DFT results

With r²SCAN+rVV10, we obtain for C4H6N10 (P21/c) a dNN(H–N) of 1.01 Å, a N–N nearest-neighbor distance of 1.27 Å and a dNN(C–N) of 1.33 Å. With r²SCAN, we obtain for MnAu6Zn5 (P2/m) a dNN(Au–Zn) of 2.69 Å and a dNN(Mn–Au) of 2.76 Å. Calculations on TiV14W (Cmmm, no. 65) with r²SCAN yield a V–V nearest-neighbor distance of 2.51 Å, a dNN(Ti–V) of 2.62 Å and a dNN(V–W) of 2.62 Å. With r²SCAN, we obtain for Ni4PdCu7 (P-1, no. 2) a Cu–Cu nearest-neighbor distance of 2.45 Å, a dNN(Ni–Cu) of 2.46 Å and a dNN(Pd–Cu) of 2.54 Å. Calculations on BaAu6Si2 (P4/mmm, no. 123) with r²SCAN yield a dNN(Au–Si) of 2.55 Å, an Au–Au nearest-neighbor distance of 2.90 Å and a dNN(Ba–Au) of 3.33 Å. With r²SCAN, we obtain for MgRuSi4 (I4/mcm) a Si–Si nearest-neighbor distance of 2.40 Å, a dNN(Ru–Si) of 2.52 Å and a dNN(Mg–Ru) of 2.61 Å. Calculations on Fr2KInBr6 (Fm-3m, no. 225) with r²SCAN+rVV10 yield a dNN(In–Br) of 2.67 Å, a dNN(K–Br) of 3.06 Å and a dNN(Fr–Br) of 4.06 Å. With r²SCAN+U, we obtain for La2CrSbO7 (Imma) a dNN(Sb–O) of 1.99 Å, a dNN(Cr–O) of 2.05 Å and a dNN(La–O) of 2.27 Å. Calculations on Ba4NpS6 (R-3c, no. 167) with r²SCAN+rVV10 yield a dNN(Np–S) of 2.70 Å and a dNN(Ba–S) of 3.12 Å. With r²SCAN+rVV10, we obtain for KBeCl3 (C2/m, no. 12) a dNN(Be–Cl) of 1.98 Å and a dNN(K–Cl) of 3.21 Å. Calculations on Ti2AlSn3 (Amm2, no. 38) with r²SCAN yield a dNN(Al–Sn) of 2.81 Å and a dNN(Ti–Sn) of 2.85 Å. Calculations on Ca(ClO2)2 (Ccce) with r²SCAN+rVV10 yield a dNN(Cl–O) of 1.57 Å and a dNN(Ca–O) of 2.45 Å. With r²SCAN, we obtain for SrHAsO4·H2O (Pbca) a dNN(H–O) of 0.98 Å, a dNN(As–O) of 1.67 Å and a dNN(Sr–O) of 2.55 Å. With r²SCAN, we obtain for YMgRh (P-62m, no. 189) a dNN(Mg–Rh) of 2.68 Å and a dNN(Y–Rh) of 2.98 Å. With r²SCAN+rVV10, we obtain for Al(SH)S (Cmc21) a dNN(H–S) of 1.35 Å and a dNN(Al–S) of 2.40 Å. With r²SCAN, we obtain for La2IrPd3As4 (P-4m2, no. 115) a dNN(Pd–As) of 2.49 Å, a dNN(Ir–As) of 2.55 Å and a dNN(La–Ir) of 3.32 Å.